DFT-PBEsol run on Zn2ScSn (P4/mmm) finished: mean ρ0 × λ over crystal directions = 14.17 10⁻¹⁶ Ω m², in-plane ρλ product = 13.90 10⁻¹⁶ Ω m², ρλ along the c-axis = 14.72 10⁻¹⁶ Ω m², νH = 0.231, speed of sound (longitudinal, polycrystalline) = 4.782 km s⁻¹, isotropic aggregate VS = 2.829 km s⁻¹